GGA-PBEsol predicts that the (001) surface of CrB-type CaSi (Cmcm) (11.7 Å film) has a computed electronic band gap of 0.00 eV.
SevenNet-0 (machine-learned potential) predicts that Al2 Ge1 Si1 Y2 (No. 38) has an arithmetic mean of the Voigt and Reuss shear moduli of 28.04 GPa and an E_VRH of 75.28 GPa.
DFT-LDA gives the (001) face of LiAg₂ intermetallic (No. 10) (film 6.7 angstroms in thickness) a surface energy σ of 1.05 J/m^2.
GGA-PBEsol gives the (010) face of Al1 As4 Ga4 P1 (No. 8) (film 4.0 angstroms in thickness) an electron affinity χ of 3.75 eV.
SevenNet-0 (machine-learned potential) gives the (0001) face of hexagonal gadolinium oxide (No. 164) (film 17.5 angstroms in thickness) a surface energy σ of 0.78 J/m^2.
PET-OMat-S (machine-learned potential) predicts that Cu substituting for Ni in RuCoNi2Si8 (Cmmm) (1 in 4) has a substitution energy E_sub of 1.34 eV.
GGA-PBE gives the scandium indium oxide ScIn₃O₆ (No. 146) a polycrystalline transverse sound velocity of 3.178 km s⁻¹ and an elastic Debye temperature θD of 451.8 K.
GFN1-xTB (tight binding) gives Ge2 Si1 (No. 156) a computed largest energy gap near the Fermi level of 0.266 eV and a computed highest occupied to lowest unoccupied eigenvalue gap of 0.266 eV.
PBE+D3(BJ) predicts that the (010) face of Ge1 N4 Si2 (No. 11) (film 7.4 angstroms in thickness) has an IP of 5.75 eV.
r²SCAN predicts that a (11-20) film of InAlN2 (about 8 Å thick (on the ordered crystal's own axes), with Y for the outermost In) has an IP of 3.71 eV.
r²SCAN predicts that the (100) face of zirconium vanadium phosphide ZrVP (No. 62) (film 9.8 angstroms in thickness) has an electron work function of 4.63 eV.
GGA-PBE predicts that ordered Si₀.₈₇₅Ge₀.₁₂₅ (No. 215) has a bulk modulus K of 85 GPa.
r²SCAN gives the (010) face of ordered Ge₀.₂₅Si₀.₇₅ (No. 44) (d_slab = 12.8 Å, hydrogen termination) (remark: doubtful: it includes the strain energy of another functional's geometry) a surface energy referenced to the bulk and molecular H₂ of 0.228 J/m^2.
GGA-PBE predicts that As1 Nb1 P1 Ta1 (No. 44) has a DOS within ~0.2 eV of EF of 0.152 states/eV per atom and an average Fermi velocity of 3.473 10⁵ m/s.
GGA-PBEsol gives the (010) surface of CoCuSi2 (Pmc21) (5.6 Å film) an average nearest-neighbour interatomic distance of 2.299 angstrom, a height difference between the highest and lowest nuclei in the film of 4.404 angstrom and a shortest interatomic contact of 2.286 angstrom.
GGA-PBE gives ordered Sn₀.₂Si₀.₈C (No. 156) a computed largest energy gap near the Fermi level of 0.750 eV and a computed highest occupied to lowest unoccupied eigenvalue gap of 0.750 eV.